Simulation summary

Compound; Space group; Case; Theory; Remark; Specific surface energy [J m⁻²]
InPb4Te5; I4/mmm; (110) face, film thickness 12.8 Å; DFT-PBE; doubtful: it includes the strain energy of another functional's geometry; 0.15
CoNiGeSi; P21; (100) face, film thickness 4.6 Å; PET-OMat-S (machine-learned potential); -; 1.08